Calculated properties

Q: What does r2SCAN+rVV10 give for lone antimony atom on a free-standing one-layer 1T-TiS$_{2}$ membrane with two S vacancies, one in each face and as near each other as possible (at the transition state for passing through)?
A: The distance from the sheet's mid-plane is 0.67 angstrom, the Bader effective charge of Sb, positive for electron loss is -0.22 e, the shortest Sb–S interatomic distance is 2.47 angstrom, the shortest Sb–Ti interatomic distance is 2.60 angstrom and the sheet distortion energy (E$_{dist}$) is 2.41 eV.

Q: What does ωB97M(2)//PBE0-D3(BJ) give for the gas-phase reaction Co(acac)2 + HF → CoF(acac) + Hacac (acac: acetylacetonato) (remark: not checked against measurements; the saddle lies below the separated products; the barrier from the reactants' complex may be much higher)?
A: The single-step enthalpy of the transition state relative to separated reactants at 298 K is 11.1 kJ/mol.